{"compound": "TaW2MoN4", "space_group": "P-3m1", "system": "-2.4% biaxial strain in the (0001) plane, other dimensions held", "method": "GGA-PBEsol", "computed bandgap [eV]": 0.0}